First-principles data

LDA gives ordered Mg0.5Zn0.5F2 (Cmmm) (uniaxial ε_[010] = +1.6%, ε⊥ = 0) an energy relative to the unstrained structure of 1.459 meV atom⁻¹ and a stress along the uniaxial loading direction (positive for tension) of 3.437 GPa.

SevenNet-0 (machine-learned potential) gives Ba2PbZr3O9 (P4/mmm) an atomic volume of 15.2 Å^3/atom.

LDA gives Re2WTiTe8 (Pm) a DOS within ~0.4 eV of EF of 0.459 states/eV per atom.

MACE-MPA-0 (machine-learned potential) gives ordered Sn0.25Si0.25Ge0.5 (P63mc) (biaxial ε∥ = +1.6%, (0001) plane) an atomic volume of 26.2 Å^3/atom.

HSE06@PBE gives YInGa2Al2P6 (Cm) (-1.6% biaxial strain in the (010) plane) a computed minimum direct band gap of 2.018 eV.

PBEsol gives RuAsN (Pmn21) a bulk modulus B0 of 240 GPa.

PBEsol predicts that ZnPtZr6 (Pm-3) has a D_calc of 8.528 g/cm³, an average nearest-neighbour interatomic distance of 2.760 angstrom, a unit-cell parameter a of 5.398 angstrom and an avg. NN distance at the Pt site (12 neighbors) of 3.012 angstrom.

PBEsol predicts that ordered Si0.5Ge0.5 (P3m1) (external pressure of 1 GPa) has a unit-cell parameter a of 3.898 angstrom, a unit-cell edge length c of 12.87 angstrom, a D_calc of 3.949 g/cm³, an average nearest-neighbour interatomic distance of 2.382 angstrom, a shortest center-to-vertex distance in the Ge coordination polyhedron of 2.391 angstrom and a longest Ge bond length in the first coordination shell of 2.453 angstrom.